Relaxed structures from a DFT study of F on Sb's site in free-standing monolayer antimonene (buckled honeycomb)

They can include metastable forms and reference structures, such as a clean host or a free molecule. Learned potentials proposed many of the starting structures, and made any amorphous part.

A slab (FSb71, charge -1, net moment 1 μB), relaxed in r2SCAN+rVV10:
72
Lattice="24.4254 0 0 -12.2127 21.153 0 0 0 18" pbc="T T F"
Sb -0.01 14.097 7.721
Sb 4.088 14.099 7.734
Sb 2.04 17.647 7.741
Sb 12.185 0.027 7.828
Sb 16.319 0.025 7.844
Sb -2.032 10.527 7.806
Sb 2.038 10.526 7.812
Sb 6.105 10.529 7.814
Sb -4.097 14.107 7.776
Sb 8.169 14.109 7.799
Sb 16.27 14.11 7.846
Sb -10.179 17.657 7.834
Sb -6.162 17.689 7.83
Sb -2.073 17.663 7.766
Sb 6.148 17.662 7.795
Sb 0.128 0.108 7.868
Sb 3.939 0.111 7.859
Sb 8.046 0.057 7.905
Sb 20.451 0.055 7.933
Sb 10.171 3.529 7.931
Sb 14.251 3.544 7.914
Sb 8.144 7.014 7.936
Sb 12.216 7.046 7.947
Sb 20.354 7.012 7.945
Sb 10.193 10.563 7.871
Sb 14.249 10.565 7.907
Sb 18.305 10.56 7.866
Sb 12.224 14.111 7.856
Sb 10.231 17.688 7.856
Sb 6.062 3.542 8.042
Sb 18.328 3.527 7.951
Sb 0.059 6.948 7.988
Sb 4.013 6.948 7.986
Sb 16.285 7.045 7.953
Sb -1.992 3.541 8.057
Sb 2.035 3.045 8.564
Sb -2.033 15.287 9.349
Sb 2.033 15.276 9.327
Sb -4.05 11.764 9.413
Sb 0 11.77 9.375
Sb 4.071 11.768 9.383
Sb 8.124 11.759 9.426
Sb -6.103 15.303 9.423
Sb 6.103 15.285 9.375
Sb 10.179 15.3 9.445
Sb -4.091 18.808 9.437
Sb -0.003 18.787 9.379
Sb 4.07 18.787 9.396
Sb -8.193 18.911 9.442
Sb 14.246 1.149 9.462
Sb 10.164 1.153 9.502
Sb 18.332 1.153 9.527
Sb -2.009 8.219 9.5
Sb 6.083 8.215 9.499
Sb 10.167 8.243 9.532
Sb 18.331 8.246 9.537
Sb 12.207 11.774 9.492
Sb 16.293 11.776 9.487
Sb 14.252 15.314 9.464
Sb 8.165 18.807 9.468
Sb 12.272 18.91 9.455
Sb 5.969 1.141 9.563
Sb 22.533 1.142 9.582
Sb 8.162 4.689 9.591
Sb 12.213 4.686 9.55
Sb 16.281 4.687 9.56
Sb 20.337 4.692 9.607
Sb 14.248 8.237 9.557
Sb 2.037 8.264 9.557
Sb -0.034 4.706 9.764
Sb 4.109 4.702 9.758
F 2.036 2.102 10.279

A slab (FSb71, charge -1, net moment 1 μB), relaxed in r2SCAN+rVV10:
72
Lattice="24.4254 0 0 -12.2127 21.153 0 0 0 18" pbc="T T F"
Sb -0.009 14.095 7.71
Sb 4.089 14.093 7.724
Sb 2.037 17.643 7.721
Sb 12.17 0.022 7.809
Sb 16.303 0.02 7.787
Sb 20.437 0.02 7.845
Sb -2.01 3.509 7.837
Sb 18.333 3.53 7.85
Sb 0.027 6.97 7.832
Sb 20.359 7.032 7.838
Sb -2.042 10.549 7.765
Sb 2.046 10.524 7.762
Sb 6.113 10.535 7.813
Sb 18.301 10.568 7.84
Sb -4.109 14.129 7.784
Sb 8.18 14.119 7.811
Sb 6.155 17.648 7.772
Sb -2.081 17.657 7.804
Sb 0.161 0.064 7.866
Sb 2.065 3.35 7.874
Sb 10.145 3.544 7.934
Sb 14.243 3.544 7.863
Sb 4.072 6.937 7.907
Sb 8.14 7.039 7.923
Sb 12.209 7.052 7.929
Sb 16.276 7.053 7.89
Sb 10.192 10.567 7.883
Sb 14.244 10.576 7.916
Sb 12.219 14.109 7.907
Sb 16.252 14.121 7.906
Sb 10.272 17.687 7.903
Sb 8.022 0.004 7.989
Sb 6.097 3.477 8.048
Sb -10.143 17.663 8.031
Sb -6.166 17.733 7.971
Sb 3.654 0.239 8.569
Sb 0.009 11.75 9.341
Sb 2.035 15.275 9.314
Sb 14.248 1.154 9.418
Sb 18.34 1.162 9.436
Sb 0.065 4.603 9.449
Sb -2.012 8.218 9.418
Sb 2.031 8.207 9.438
Sb -4.053 11.764 9.393
Sb 4.058 11.757 9.367
Sb 8.121 11.765 9.434
Sb -2.023 15.267 9.361
Sb 6.096 15.284 9.37
Sb 0.013 18.792 9.375
Sb 4.076 18.793 9.358
Sb 8.158 18.816 9.445
Sb 10.159 1.159 9.499
Sb 22.512 1.17 9.455
Sb 12.223 4.686 9.524
Sb 16.298 4.685 9.482
Sb 20.385 4.686 9.462
Sb 6.083 8.227 9.495
Sb 10.167 8.238 9.531
Sb 14.259 8.225 9.532
Sb 18.344 8.224 9.469
Sb 12.201 11.759 9.52
Sb 16.305 11.753 9.5
Sb -6.102 15.299 9.473
Sb 10.169 15.298 9.489
Sb 3.973 4.6 9.57
Sb 8.143 4.725 9.59
Sb 14.231 15.263 9.567
Sb -4.042 18.782 9.55
Sb 12.253 18.938 9.562
Sb -8.158 18.762 9.75
Sb 6.126 1.206 9.765
F 2.84 0.699 10.29

A slab (FSb71, charge -2), relaxed in r2SCAN+rVV10:
72
Lattice="24.4254 0 0 -12.2127 21.153 0 0 0 18" pbc="T T F"
Sb -0.021 0.185 7.734
Sb 4.106 0.181 7.727
Sb -2.035 10.501 7.844
Sb 2.038 10.462 7.841
Sb -4.098 14.106 7.834
Sb -0.007 14.06 7.76
Sb 4.082 14.058 7.768
Sb -2.063 17.641 7.794
Sb 2.035 17.625 7.758
Sb 6.132 17.637 7.796
Sb -10.179 17.733 7.822
Sb 12.207 0.037 7.865
Sb 16.287 0.036 7.856
Sb 8.148 0.067 7.896
Sb 20.348 0.06 7.88
Sb 6.111 10.503 7.863
Sb 18.288 10.585 7.945
Sb 8.172 14.106 7.851
Sb -8.16 14.155 7.91
Sb 12.231 14.153 7.92
Sb -6.171 17.728 7.855
Sb 10.244 17.728 7.861
Sb 10.208 3.548 8.007
Sb 18.286 3.547 7.985
Sb -2.05 3.56 7.984
Sb 6.121 3.562 8.004
Sb 14.245 3.565 8.007
Sb 0.064 6.855 7.968
Sb 4.015 6.859 7.979
Sb 8.166 7.022 8.006
Sb 20.331 7.023 7.981
Sb 10.206 10.584 7.965
Sb 14.246 10.594 8.011
Sb 12.223 7.068 8.064
Sb 16.271 7.068 8.052
Sb 2.037 2.546 8.421
Sb 0.01 11.725 9.403
Sb 4.058 11.725 9.413
Sb -2.015 15.274 9.387
Sb 2.035 15.258 9.35
Sb 6.086 15.276 9.398
Sb -4.073 18.826 9.44
Sb 0.004 18.781 9.394
Sb 4.066 18.783 9.392
Sb 8.141 18.829 9.438
Sb -8.199 19.029 9.403
Sb 12.272 19.03 9.409
Sb 14.251 1.139 9.511
Sb 6.064 1.157 9.498
Sb 18.29 1.154 9.533
Sb 22.427 1.158 9.484
Sb -1.971 8.156 9.505
Sb 2.034 8.167 9.547
Sb 6.042 8.16 9.526
Sb -4.034 11.76 9.464
Sb 8.107 11.764 9.486
Sb -6.094 15.343 9.468
Sb 10.17 15.349 9.48
Sb 14.252 15.415 9.494
Sb 10.21 1.152 9.551
Sb 8.158 4.684 9.635
Sb 16.283 4.697 9.642
Sb 20.337 4.685 9.61
Sb 10.16 8.265 9.627
Sb 18.34 8.265 9.606
Sb 12.208 11.829 9.577
Sb 16.294 11.829 9.566
Sb 0.008 4.546 9.655
Sb 4.059 4.552 9.668
Sb 12.218 4.697 9.654
Sb 14.252 8.271 9.666
F 2.045 1.912 10.273

A slab (FSb71, charge -2, net moment 2 μB), relaxed in r2SCAN+rVV10:
72
Lattice="24.4254 0 0 -12.2127 21.153 0 0 0 18" pbc="T T F"
Sb -4.114 14.081 7.74
Sb -0.004 14.093 7.655
Sb 4.111 14.059 7.725
Sb 12.224 14.114 7.745
Sb -2.062 17.645 7.7
Sb 2.028 17.625 7.663
Sb 6.146 17.628 7.724
Sb 12.177 0.044 7.826
Sb 16.304 0.019 7.779
Sb 18.329 3.524 7.849
Sb 16.293 7.023 7.819
Sb 20.355 6.991 7.849
Sb -2.034 10.522 7.758
Sb 2.057 10.514 7.813
Sb 6.098 10.527 7.845
Sb 10.169 10.551 7.819
Sb 14.254 10.563 7.799
Sb 18.316 10.574 7.793
Sb -8.132 14.096 7.785
Sb 8.142 14.076 7.769
Sb -10.184 17.649 7.763
Sb -6.157 17.666 7.789
Sb 10.249 17.678 7.762
Sb 20.47 0.05 7.861
Sb 3.929 0.114 7.871
Sb 8.054 0.059 7.914
Sb 0.187 0.154 7.901
Sb 14.22 3.509 7.871
Sb 8.12 6.985 7.928
Sb 12.2 7.013 7.878
Sb -1.968 3.519 8.035
Sb 10.169 3.499 7.958
Sb 0.07 6.927 7.977
Sb 4.025 6.916 8.019
Sb 6.053 3.539 8.085
Sb 2.011 3.029 8.614
Sb -0.007 11.769 9.325
Sb -2.003 15.289 9.291
Sb 2.003 15.287 9.277
Sb 6.107 15.281 9.349
Sb 0.002 18.734 9.325
Sb 4.07 18.77 9.31
Sb 14.258 1.137 9.437
Sb 18.338 1.147 9.432
Sb -2.026 8.208 9.435
Sb 14.259 8.227 9.432
Sb 18.318 8.202 9.428
Sb -4.057 11.746 9.371
Sb 4.068 11.763 9.407
Sb 8.136 11.752 9.419
Sb 12.216 11.771 9.384
Sb 16.289 11.757 9.407
Sb -6.106 15.285 9.387
Sb 10.213 15.31 9.358
Sb 14.222 15.307 9.38
Sb -4.081 18.778 9.389
Sb 8.168 18.791 9.372
Sb -8.195 18.88 9.395
Sb 12.269 18.875 9.396
Sb 10.169 1.132 9.53
Sb 12.225 4.684 9.528
Sb 16.303 4.702 9.46
Sb 20.307 4.693 9.525
Sb 6.092 8.173 9.524
Sb 10.179 8.232 9.477
Sb 5.97 1.113 9.577
Sb 22.52 1.127 9.561
Sb 8.147 4.699 9.619
Sb 2.027 8.256 9.556
Sb -0.059 4.706 9.776
Sb 4.113 4.695 9.809
F 2.012 2.105 10.345

A slab (FSb71, charge -2), relaxed in HSE06:
72
Lattice="24.4802 0 0 -12.2401 21.2005 0 0 0 18" pbc="T T F"
Sb -0.013 14.078 7.689
Sb 4.092 14.078 7.686
Sb -2.074 17.67 7.727
Sb 2.04 17.656 7.666
Sb 6.153 17.67 7.725
Sb 12.236 0.033 7.781
Sb 16.325 0.033 7.782
Sb -0.032 0.181 7.762
Sb 4.116 0.177 7.754
Sb -2.049 10.513 7.816
Sb 2.039 10.47 7.784
Sb 6.13 10.515 7.809
Sb -4.116 14.128 7.803
Sb 8.198 14.13 7.798
Sb -10.201 17.778 7.848
Sb -6.194 17.763 7.845
Sb 10.275 17.765 7.844
Sb 8.164 0.059 7.851
Sb 20.395 0.057 7.852
Sb 4.027 6.859 7.948
Sb 10.236 10.604 7.93
Sb 18.326 10.604 7.936
Sb -8.182 14.185 7.913
Sb 12.265 14.185 7.911
Sb 6.134 3.554 7.984
Sb 10.232 3.554 7.952
Sb 14.281 3.574 7.951
Sb 18.33 3.554 7.957
Sb 22.425 3.553 7.989
Sb 0.054 6.856 7.953
Sb 8.186 7.032 7.961
Sb 20.375 7.032 7.969
Sb 12.254 7.083 8.027
Sb 16.309 7.083 8.031
Sb 14.281 10.617 7.999
Sb 2.04 2.543 8.481
Sb 0.016 11.748 9.334
Sb 4.066 11.747 9.33
Sb -2.011 15.303 9.315
Sb 2.041 15.286 9.25
Sb 6.092 15.302 9.311
Sb 0.011 18.817 9.294
Sb 4.07 18.817 9.293
Sb 14.28 1.131 9.423
Sb -4.04 11.785 9.43
Sb 8.122 11.786 9.423
Sb -6.099 15.374 9.441
Sb 10.18 15.375 9.438
Sb -4.066 18.861 9.384
Sb 8.145 18.86 9.384
Sb -8.203 19.064 9.41
Sb 12.283 19.063 9.414
Sb 10.247 1.145 9.471
Sb 18.314 1.144 9.473
Sb 6.109 1.152 9.478
Sb 22.449 1.15 9.482
Sb -1.976 8.173 9.474
Sb 2.042 8.181 9.493
Sb 6.059 8.175 9.467
Sb 12.23 11.848 9.546
Sb 16.33 11.849 9.549
Sb 14.28 15.441 9.491
Sb 8.187 4.69 9.578
Sb 12.248 4.698 9.59
Sb 16.312 4.697 9.593
Sb 20.374 4.69 9.585
Sb 10.181 8.277 9.574
Sb 14.28 8.281 9.631
Sb 18.379 8.277 9.581
Sb -0.009 4.562 9.654
Sb 4.091 4.567 9.651
F 2.047 1.942 10.334

A slab (FSb71), relaxed in r2SCAN+rVV10:
72
Lattice="24.4254 0 0 -12.2127 21.153 0 0 0 18" pbc="T T F"
Sb 2.038 10.684 7.329
Sb -4 7.038 7.379
Sb 0.089 7.033 7.421
Sb 3.984 7.034 7.431
Sb 8.068 7.045 7.398
Sb 12.189 7.044 7.421
Sb 16.302 7.041 7.413
Sb -6.089 10.555 7.449
Sb -2.005 10.561 7.403
Sb 6.075 10.563 7.433
Sb -0.021 14.171 7.369
Sb 4.098 14.171 7.393
Sb -2.075 17.683 7.434
Sb 2.039 17.69 7.408
Sb 8.073 0.043 7.506
Sb 12.19 0.05 7.455
Sb 16.305 0.047 7.47
Sb 20.419 0.038 7.535
Sb -1.674 3.477 7.462
Sb 5.742 3.484 7.459
Sb 10.04 3.518 7.463
Sb 14.246 3.529 7.466
Sb 18.453 3.512 7.467
Sb 10.154 10.559 7.476
Sb 14.244 10.56 7.488
Sb -4.08 14.094 7.454
Sb 8.145 14.096 7.496
Sb 16.269 14.075 7.546
Sb -6.146 17.618 7.522
Sb 6.146 17.681 7.473
Sb 12.215 14.076 7.566
Sb 10.208 17.617 7.559
Sb 14.242 17.587 7.681
Sb -12.165 21.088 7.691
Sb -8.193 21.09 7.676
Sb 0.47 4.712 9.036
Sb 3.6 4.71 9.043
Sb 7.895 4.7 9.006
Sb 12.141 4.706 9.046
Sb 16.352 4.708 9.044
Sb 20.6 4.702 9.002
Sb -1.985 8.199 9.027
Sb 6.051 8.195 9.049
Sb 10.126 8.173 9.046
Sb 18.371 8.174 9.026
Sb 2.032 8.38 8.999
Sb 0.01 11.818 8.981
Sb 4.05 11.816 9.002
Sb -2.038 15.315 9.032
Sb 2.029 15.318 8.994
Sb -0.011 18.831 9.041
Sb 10.144 1.19 9.099
Sb 14.243 1.189 9.087
Sb 18.344 1.194 9.118
Sb 14.25 8.176 9.055
Sb -4.035 11.721 9.052
Sb 8.102 11.718 9.088
Sb 12.194 11.688 9.131
Sb 16.306 11.689 9.114
Sb -6.089 15.251 9.125
Sb 6.101 15.314 9.073
Sb -4.097 18.823 9.1
Sb 4.07 18.832 9.063
Sb 8.163 18.826 9.141
Sb 6.066 1.223 9.176
Sb 22.431 1.226 9.192
Sb 14.251 15.19 9.231
Sb 10.16 15.251 9.163
Sb -8.116 18.727 9.282
Sb 12.191 18.728 9.302
Sb 2.04 1.05 9.425
F -10.161 20.681 10.671

A slab (FSb71), relaxed in HSE06:
72
Lattice="24.4802 0 0 -12.2401 21.2005 0 0 0 18" pbc="T T F"
Sb 2.042 10.697 7.267
Sb -0.027 14.195 7.291
Sb 4.107 14.193 7.291
Sb 2.038 17.726 7.315
Sb 12.21 0.046 7.401
Sb 16.347 0.046 7.391
Sb 10.049 3.516 7.442
Sb 14.279 3.528 7.419
Sb 18.512 3.516 7.427
Sb -3.997 7.041 7.355
Sb 0.097 7.043 7.414
Sb 3.987 7.042 7.423
Sb 8.078 7.041 7.372
Sb 12.214 7.042 7.378
Sb 16.344 7.042 7.369
Sb -6.096 10.561 7.403
Sb -2.007 10.569 7.356
Sb 6.089 10.567 7.365
Sb 10.178 10.558 7.412
Sb 14.28 10.564 7.434
Sb -4.089 14.114 7.4
Sb 8.171 14.111 7.4
Sb -2.091 17.721 7.382
Sb 6.171 17.719 7.371
Sb 8.077 0.043 7.498
Sb 20.486 0.042 7.481
Sb -1.638 3.486 7.47
Sb 5.722 3.487 7.481
Sb 12.249 14.089 7.504
Sb 16.313 14.091 7.503
Sb -6.165 17.646 7.509
Sb 10.249 17.644 7.503
Sb 14.281 17.608 7.663
Sb -12.185 21.106 7.701
Sb -8.211 21.108 7.703
Sb 0.016 11.846 8.903
Sb 4.064 11.847 8.907
Sb 2.041 15.347 8.885
Sb 14.283 1.173 9.012
Sb 18.389 1.179 9.042
Sb 7.904 4.701 8.984
Sb 12.171 4.704 8.995
Sb 16.394 4.703 8.985
Sb 20.657 4.701 8.967
Sb -1.987 8.219 8.991
Sb 6.067 8.22 9.004
Sb 10.15 8.181 8.989
Sb 14.283 8.179 8.993
Sb 18.413 8.18 8.975
Sb 2.039 8.416 8.961
Sb -4.038 11.738 8.989
Sb 8.119 11.74 8.995
Sb -2.036 15.341 8.956
Sb 6.118 15.343 8.952
Sb -0.002 18.86 8.959
Sb 4.085 18.86 8.951
Sb 8.181 18.855 9.049
Sb 10.174 1.179 9.059
Sb 0.486 4.749 9.058
Sb 3.593 4.746 9.064
Sb 12.219 11.696 9.055
Sb 16.345 11.695 9.05
Sb -6.094 15.259 9.076
Sb 10.175 15.26 9.073
Sb -4.101 18.854 9.063
Sb 6.076 1.215 9.177
Sb 22.482 1.215 9.165
Sb 14.281 15.192 9.175
Sb -8.133 18.73 9.274
Sb 12.213 18.728 9.273
Sb 2.041 1.038 9.418
F -10.199 20.791 10.733

A slab (FSb71, charge +1, net moment 1 μB), relaxed in HSE06:
72
Lattice="24.4802 0 0 -12.2401 21.2005 0 0 0 18" pbc="T T F"
Sb 14.277 3.527 7.746
Sb 18.399 3.517 7.749
Sb -4.041 7.018 7.748
Sb -2.043 10.636 7.669
Sb 6.128 10.635 7.706
Sb 10.189 10.559 7.742
Sb 18.367 10.56 7.702
Sb 2.044 10.66 7.693
Sb -4.114 14.18 7.692
Sb -0.017 14.209 7.679
Sb 4.102 14.207 7.695
Sb 8.195 14.176 7.727
Sb 12.164 0.007 7.796
Sb 16.395 0.004 7.793
Sb 10.159 3.521 7.772
Sb 8.122 7.02 7.788
Sb 12.223 7.037 7.772
Sb 16.329 7.036 7.751
Sb 0.053 7.094 7.791
Sb 4.035 7.096 7.81
Sb 14.276 10.557 7.757
Sb 12.247 14.077 7.77
Sb 16.306 14.079 7.751
Sb 14.277 17.521 7.809
Sb -6.176 17.716 7.771
Sb -2.095 17.747 7.764
Sb 2.041 17.732 7.752
Sb 6.176 17.742 7.779
Sb 10.254 17.711 7.789
Sb -11.789 21.139 7.827
Sb -8.612 21.144 7.827
Sb 7.895 0.032 7.876
Sb 20.664 0.027 7.871
Sb -1.922 3.526 7.899
Sb 6.005 3.53 7.921
Sb 2.041 3.321 8.666
Sb 18.39 8.21 9.343
Sb -2.035 8.293 9.327
Sb -4.087 11.793 9.29
Sb -0.016 11.835 9.282
Sb 4.089 11.835 9.301
Sb 8.166 11.794 9.333
Sb -6.154 15.307 9.344
Sb -2.072 15.337 9.315
Sb 2.037 15.337 9.315
Sb 6.147 15.34 9.34
Sb 10.072 1.179 9.403
Sb 14.281 1.177 9.366
Sb 18.489 1.183 9.392
Sb 8.15 4.67 9.438
Sb 12.229 4.668 9.379
Sb 16.337 4.67 9.363
Sb 20.411 4.674 9.406
Sb 10.175 8.208 9.382
Sb 14.285 8.197 9.376
Sb 6.111 8.292 9.364
Sb 2.036 8.363 9.394
Sb 12.224 11.708 9.376
Sb 16.345 11.708 9.353
Sb 14.284 15.173 9.43
Sb 10.236 15.309 9.373
Sb -8.253 18.811 9.423
Sb -4.156 18.843 9.432
Sb -0.022 18.846 9.396
Sb 4.099 18.848 9.4
Sb 8.234 18.848 9.444
Sb 12.336 18.812 9.431
Sb 5.727 1.143 9.49
Sb 22.831 1.147 9.48
Sb -0.122 4.914 9.625
Sb 4.197 4.914 9.642
F 2.035 2.318 10.331

A slab (FSb71, charge +1, net moment 1 μB), relaxed in HSE06:
72
Lattice="24.4802 0 0 -12.2401 21.2005 0 0 0 18" pbc="T T F"
Sb -7.998 21.162 7.842
Sb 8.164 0.005 7.943
Sb -1.981 10.527 7.908
Sb 18.342 10.582 7.911
Sb -4.053 14.1 7.927
Sb -8.173 14.152 7.915
Sb -10.229 17.719 7.936
Sb -6.101 17.673 7.934
Sb 12.233 0.002 7.982
Sb 10.141 3.55 7.983
Sb 14.231 3.532 8.036
Sb 6.011 3.581 7.978
Sb 16.322 7.049 8.038
Sb 20.364 6.984 8.041
Sb 8.182 7.112 8.043
Sb 12.255 7.08 8.015
Sb 10.201 10.618 8.03
Sb 14.271 10.602 7.977
Sb 0.007 14.115 7.98
Sb 4.08 14.123 8.034
Sb 8.16 14.162 8.016
Sb 12.227 14.157 7.975
Sb -2.047 17.665 7.952
Sb 2.04 17.657 8.005
Sb 11.943 21.197 7.993
Sb 16.312 0.001 8.074
Sb 1.734 4.077 8.131
Sb 2.043 10.544 8.104
Sb 6.126 10.609 8.082
Sb 6.119 17.691 8.066
Sb 10.175 17.72 8.05
Sb 20.385 0.037 8.193
Sb 18.31 3.509 8.156
Sb 4.141 7.169 8.187
Sb 0.266 6.823 8.274
Sb 22.398 3.578 8.389
F 2.731 0.964 8.624
Sb -4.065 11.702 9.508
Sb 16.332 11.804 9.541
Sb -6.114 15.29 9.524
Sb 14.288 15.355 9.543
Sb -8.159 18.866 9.537
Sb 6.125 1.196 9.563
Sb 10.18 1.182 9.577
Sb 14.235 1.174 9.643
Sb 8.086 4.718 9.594
Sb 12.174 4.719 9.619
Sb -2.043 8.193 9.557
Sb 10.241 8.264 9.646
Sb 14.29 8.271 9.624
Sb 18.357 8.294 9.611
Sb -0.05 11.764 9.608
Sb 12.26 11.812 9.605
Sb -2.052 15.302 9.561
Sb 2.021 15.3 9.619
Sb 6.121 15.31 9.646
Sb 10.212 15.322 9.625
Sb -0.023 18.839 9.585
Sb -4.086 18.852 9.563
Sb 12.262 18.902 9.617
Sb 4.013 4.733 9.699
Sb 16.233 4.721 9.688
Sb 4.08 11.786 9.682
Sb 8.182 11.82 9.652
Sb 4.046 18.832 9.662
Sb 8.154 18.83 9.724
Sb 18.281 1.164 9.777
Sb 20.25 4.759 9.831
Sb 6.236 8.297 9.752
Sb 22.426 1.132 9.877
Sb 2.134 8.278 9.857
Sb -0.11 4.638 10.158

A slab (FSb71), relaxed in HSE06:
72
Lattice="24.4802 0 0 -12.2401 21.2005 0 0 0 18" pbc="T T F"
Sb 10.182 10.531 7.795
Sb 14.282 10.524 7.813
Sb 18.38 10.523 7.802
Sb -2.04 10.612 7.8
Sb 2.039 10.639 7.835
Sb 6.12 10.622 7.792
Sb 12.245 14.042 7.783
Sb 16.317 14.041 7.779
Sb -4.109 14.153 7.751
Sb -0.014 14.196 7.764
Sb 4.095 14.201 7.768
Sb 8.189 14.16 7.761
Sb 14.28 17.482 7.786
Sb -6.17 17.692 7.779
Sb -2.091 17.744 7.833
Sb 6.173 17.746 7.849
Sb 10.248 17.69 7.793
Sb 12.157 0.008 7.922
Sb 16.406 0.011 7.934
Sb 10.135 3.513 7.899
Sb 14.281 3.508 7.887
Sb 18.426 3.513 7.925
Sb -4.021 6.995 7.935
Sb 8.1 7.001 7.907
Sb 12.22 7.008 7.862
Sb 16.343 7.005 7.875
Sb 2.043 17.735 7.854
Sb -11.755 21.155 7.87
Sb -8.648 21.151 7.863
Sb 7.862 0.048 7.964
Sb 20.697 0.048 7.985
Sb 0.057 7.091 8.039
Sb 4.02 7.098 8.02
Sb -1.869 3.556 8.12
Sb 5.946 3.554 8.089
Sb 2.038 3.458 8.719
Sb 12.223 11.699 9.402
Sb 16.339 11.702 9.403
Sb -4.095 11.804 9.377
Sb 8.175 11.803 9.375
Sb -0.02 11.853 9.389
Sb 4.1 11.853 9.387
Sb 14.283 15.161 9.423
Sb -6.161 15.308 9.362
Sb -2.081 15.339 9.37
Sb 2.038 15.336 9.391
Sb 6.159 15.339 9.382
Sb 10.245 15.305 9.373
Sb -8.263 18.787 9.395
Sb 12.347 18.788 9.4
Sb 10.042 1.17 9.508
Sb 14.277 1.167 9.499
Sb 18.516 1.167 9.529
Sb 12.217 4.666 9.487
Sb 16.335 4.665 9.502
Sb 10.175 8.208 9.453
Sb 14.278 8.191 9.451
Sb 18.381 8.208 9.47
Sb -2.048 8.326 9.509
Sb 6.13 8.327 9.488
Sb -4.18 18.834 9.464
Sb -0.034 18.836 9.485
Sb 4.11 18.838 9.495
Sb 8.262 18.832 9.483
Sb 5.676 1.123 9.575
Sb 22.885 1.118 9.595
Sb 8.131 4.67 9.564
Sb 20.426 4.668 9.597
Sb 2.044 8.401 9.596
Sb -0.096 4.924 9.885
Sb 4.184 4.928 9.86
F 2.052 2.247 10.249

A slab (FSb71), relaxed in HSE06:
72
Lattice="24.4802 0 0 -12.2401 21.2005 0 0 0 18" pbc="T T F"
Sb -7.513 20.842 7.535
F 3.027 0.623 7.588
Sb 6.018 3.518 8.085
Sb -10.227 17.784 8.083
Sb -5.945 17.547 8.247
Sb -3.875 21.13 8.249
Sb 0.04 0.57 8.333
Sb 1.577 3.232 8.333
Sb 8.111 7.051 8.271
Sb 10.181 10.624 8.314
Sb 12.24 14.204 8.27
Sb 10.183 3.516 8.382
Sb 3.893 6.857 8.399
Sb 6.044 10.563 8.374
Sb -8.143 14.179 8.379
Sb 8.165 14.238 8.374
Sb 10.298 17.954 8.4
Sb 12.323 0.003 8.543
Sb 12.221 7.083 8.472
Sb 2.02 10.545 8.529
Sb 14.267 10.629 8.471
Sb -4.031 14.082 8.537
Sb 4.096 14.139 8.504
Sb -1.919 17.611 8.478
Sb 6.17 17.733 8.535
Sb 20.389 0.111 8.596
Sb 14.248 3.565 8.647
Sb -0.091 7.04 8.588
Sb -2.065 10.563 8.647
Sb 18.326 10.634 8.641
Sb 0.039 14.092 8.568
Sb 2.109 17.674 8.573
Sb 16.353 0.059 8.656
Sb 22.203 3.682 8.727
Sb 16.281 7.102 8.714
Sb 18.278 3.622 8.803
Sb 20.292 7.113 8.798
Sb 6.1 1.083 9.558
Sb -8.077 18.931 9.556
Sb 3.873 4.308 9.819
Sb 7.994 4.659 9.826
Sb 14.253 15.502 9.824
Sb 12.496 19.245 9.819
Sb 6.033 8.111 9.899
Sb 10.09 8.274 9.943
Sb 8.146 11.799 9.914
Sb 12.172 11.879 9.942
Sb 10.284 15.474 9.899
Sb -4.039 18.834 9.931
Sb 10.195 1.183 10.026
Sb -6.117 15.334 10.022
Sb 12.098 4.746 10.107
Sb 2.031 8.161 10.119
Sb 4.098 11.748 10.075
Sb 16.23 11.906 10.104
Sb -2.009 15.298 10.143
Sb 6.167 15.33 10.078
Sb 0.039 18.842 10.147
Sb 8.241 18.913 10.125
Sb 14.271 1.198 10.242
Sb 22.469 1.26 10.18
Sb -0.046 4.667 10.176
Sb 14.157 8.33 10.163
Sb 0.029 11.741 10.188
Sb -4.091 11.797 10.234
Sb 2.084 15.298 10.156
Sb 4.139 18.857 10.196
Sb 18.374 1.202 10.308
Sb -2.043 8.242 10.299
Sb 16.184 4.768 10.356
Sb 18.255 8.356 10.352
Sb 20.262 4.806 10.465

A slab (FSb71), relaxed in HSE06:
72
Lattice="24.4802 0 0 -12.2401 21.2005 0 0 0 18" pbc="T T F"
Sb -4.115 14.143 7.727
Sb -0.01 14.183 7.724
Sb -6.174 17.688 7.735
Sb -2.04 10.607 7.818
Sb 12.242 14.026 7.849
Sb 16.307 14.028 7.805
Sb 8.199 14.138 7.809
Sb 4.107 14.181 7.764
Sb 14.275 17.478 7.775
Sb -2.095 17.744 7.753
Sb 2.046 17.732 7.765
Sb 6.184 17.737 7.8
Sb 10.254 17.681 7.789
Sb -8.646 21.165 7.843
Sb 12.154 0.029 7.862
Sb 16.409 0.024 7.868
Sb 7.857 0.063 7.936
Sb 20.705 0.053 7.949
Sb 14.276 3.536 7.907
Sb 18.425 3.531 7.923
Sb 10.187 10.522 7.932
Sb 14.273 10.522 7.93
Sb 18.369 10.522 7.854
Sb 2.051 10.63 7.88
Sb 6.132 10.609 7.894
Sb -11.752 21.156 7.857
Sb 10.132 3.539 7.953
Sb -4.024 7.003 7.969
Sb 8.107 7.009 8.04
Sb 12.217 7.025 7.989
Sb 16.332 7.022 7.954
Sb -1.864 3.565 8.125
Sb 0.065 7.098 8.083
Sb 4.031 7.101 8.119
Sb 5.951 3.571 8.155
Sb 2.043 3.457 8.758
Sb -6.151 15.321 9.342
Sb -2.075 15.354 9.312
Sb 2.034 15.356 9.337
Sb -4.087 11.819 9.389
Sb -0.023 11.871 9.393
Sb 4.091 11.872 9.438
Sb 14.292 15.182 9.448
Sb 10.242 15.323 9.41
Sb 6.151 15.358 9.377
Sb -8.256 18.792 9.361
Sb -4.171 18.831 9.403
Sb -0.03 18.837 9.395
Sb 4.104 18.842 9.415
Sb 8.253 18.84 9.448
Sb 12.349 18.792 9.391
Sb 10.049 1.149 9.49
Sb 14.28 1.152 9.455
Sb 18.512 1.159 9.487
Sb 16.343 4.651 9.535
Sb 18.393 8.212 9.53
Sb -2.048 8.331 9.541
Sb 12.228 11.719 9.519
Sb 16.353 11.72 9.473
Sb 8.17 11.82 9.478
Sb 5.678 1.103 9.579
Sb 22.883 1.114 9.579
Sb 12.226 4.646 9.559
Sb 20.427 4.661 9.609
Sb 10.178 8.206 9.6
Sb 14.289 8.191 9.572
Sb 6.124 8.328 9.611
Sb 8.135 4.651 9.657
Sb 2.033 8.409 9.664
Sb -0.102 4.918 9.912
Sb 4.177 4.913 9.94
F 2.033 2.231 10.276
